Calculated properties

thermal ABC-type ALD process Mo(PhEt)2/O₂/H₂ for Mo on the Mo(321) surface, doses: 10 Pa for 2 s then 100 Pa for 10 s then 100 Pa for 10 s, with 5 s purges, PhEt: ethylbenzene
functional: a mean-field microkinetic model on rev-vdW-DF2 (worse than guessing on published processes)
remark: this model missed its lab check; every site acts as a step edge in the model; the precursor already loosens a ligand as it lands; the model has no sink for the precursor's carbon, so any that stays limits growth; saturation is unsure, as dense layers rebuild the surface; by-products leave only because the model's crowding weakens their binding; self-limited growth
net per-cycle Mo growth at 400 °C: 16 atoms/nm²

three-step thermal ALD of MoSi₂ with Mo(C₆H₆)₂, Si₂Cl₆ and H₂ pulses, in that order, on Si-terminated tetragonal MoSi₂(112), doses: 10 Pa for 2 s then 100 Pa for 10 s then 100 Pa for 10 s, with 5 s purges
functional: a mean-field microkinetic model on optB88-vdW//rev-vdW-DF2 (worse than guessing on published processes)
remark: this model missed its lab check; the model has no sink for the precursor's carbon, so any that stays limits growth; some by-products' volatility is assumed; no growth of MoSi2; that may be false, as this functional puts deposition too far uphill; the lack of growth may be false, as a ligand can't leave in the model
net per-cycle Mo growth at 100 °C: 0.00 atoms/nm²
net per-cycle Si growth at 100 °C: 0.00 atoms/nm²